Simulation summary

PBE run on RhNiAl2 in P4/mmm finished: bulk elastic modulus = 176 GPa
MEAM (force field) run on Ti7V in P-6m2 finished: bulk elastic modulus = 113 GPa